melt-quenched amorphous Ge26Se52S22 (at.%) | r2SCAN+rVV10 (remark: a learned potential made the glass; this method failed its lab check; its conductivities tend to be low) | AF thermal conductivity at 300 K: 0.139 W/m-K | 300 K thermal diffusivity: 0.110 mm²/s
melt-quenched amorphous (ZnO)0.548(Ga2O3)0.19(SnO2)0.262 | r2SCAN+rVV10 (remark: a learned potential made the glass) | mass density (ρ): 5.80 g/cc
melt-quenched amorphous (ZrO2)0.682(Ta2O5)0.176(SiO2)0.141 | r2SCAN+rVV10 (remark: a learned potential made the glass) | mass density (ρ): 6.07 g/cc
melt-quenched amorphous (TiO2)0.548(SiO2)0.376(Ta2O5)0.075 | r2SCAN+rVV10 (remark: a learned potential made the glass) | mass density (ρ): 3.73 g/cc
melt-quenched amorphous (SiO2)0.857(P2O5)0.143 | r2SCAN+rVV10 (remark: a learned potential made the glass; this method failed its lab check; its conductivities tend to be low) | AF thermal conductivity at 300 K: 0.803 W/m-K | 300 K thermal diffusivity: 0.486 mm²/s
melt-quenched amorphous Te54.55Ge27.27Sb18.18 | r2SCAN+rVV10 (remark: a learned potential made the glass; this method failed its lab check; its conductivities tend to be low) | thermal conductivity at 100 K from Allen-Feldman theory: 0.147 W/m-K | thermal conductivity at 150 K from Allen-Feldman theory: 0.152 W/m-K | thermal conductivity at 200 K from Allen-Feldman theory: 0.155 W/m-K | thermal conductivity at 250 K from Allen-Feldman theory: 0.156 W/m-K | thermal conductivity at 400 K from Allen-Feldman theory: 0.157 W/m-K | thermal conductivity at 500 K from Allen-Feldman theory: 0.157 W/m-K
amorphous Ge34As15Se51 | r2SCAN+rVV10 (remark: a learned potential made the glass; its conductivities tend to be high) | Cahill-Pohl minimum thermal conductivity at 300 K: 0.32 W/m-K | high-temperature limit of the Cahill-Pohl minimum thermal conductivity: 0.33 W/m-K | vL: 2.59 km/s | transverse acoustic velocity: 1.42 km/s
amorphous As35Ge13Se52 | r2SCAN+rVV10 (remark: a learned potential made the glass; this method failed its lab check; its conductivities tend to be low) | AF thermal conductivity at 300 K: 0.142 W/m-K | 300 K thermal diffusivity: 0.106 mm²/s
amorphous Zr75Al13Si12 oxide | r²SCAN (remark: a learned potential made the glass) | dielectric constant κ (static): 19.306
melt-quenched amorphous Ge20Sb27Se53 (at.%) | r2SCAN+rVV10 (remark: a learned potential made the glass) | harmonic cV at 500 K: 0.275 J g⁻¹ K⁻¹ | harmonic cV at 600 K: 0.276 J g⁻¹ K⁻¹
melt-quenched amorphous (SnO2)0.8(GeO2)0.14(ZnO)0.06 | r2SCAN+rVV10 (remark: a learned potential made the glass; this method failed its lab check; its conductivities tend to be low) | AF thermal conductivity at 300 K: 0.769 W/m-K | 300 K thermal diffusivity: 0.320 mm²/s
amorphous Ge21P6Se65S8 | r2SCAN+rVV10 (remark: a learned potential made the glass) | mass density (ρ): 3.93 g/cc